First-principles data

clean ruthenium (0001) versus OH-terminated amorphous HfO$_{2}$ (6.7 OH/nm²), initial uptake of tetrakis(dimethylamido)hafnium after the inhibitor (dimethylamino)trimethylsilane (100 Pa; a full layer wherever it stays), precursor pressure of 10 Pa; transition-state theory on optB88-vdW//r2SCAN+rVV10 (no better than guessing on published processes) (remark: r2SCAN+rVV10 missed its lab check on sticking probabilities; first steps on ideal surfaces, not a film's selectivity; one patch of a glass that a learned potential made; the limits are for a further step that takes 1 s or no time; this approach missed its lab check on selectivity; uptake on HfO2 is rough; uptake on Ru(0001) may be too high); lower limit of the common logarithm of the Ru(0001)-to-HfO$_{2}$ uptake-rate ratio at 150 °C -11.8; lower limit of the common logarithm of the Ru(0001)-to-HfO$_{2}$ uptake-rate ratio at 250 °C -9.5; maximum log10 ratio of uptake rates, Ru(0001) over HfO$_{2}$, at 150 °C (upper bound) 1.1; maximum log10 ratio of uptake rates, Ru(0001) over HfO$_{2}$, at 250 °C (upper bound) 0.8